First-principles data

Q: What does rev-vdW-DF2 give for the reaction MoBr3* → MoBr2* + Br* on Si-terminated Mo3Si(110) precovered with 17.7 Si per nm² (1.35 nm² cell) (remark: the surface itself rearranges; the search may have missed a lower arrangement of the layer)?
A: The Mo-Br distance in the transition state (breaking bond) is 3.34 Å, the magnitude of the transition state's imaginary frequency (rigid slab) is 27 cm-1, the net Bader charge on the adsorbate in the transition state is -1.08 e and the zero-point correction to the forward barrier is 0.00 eV.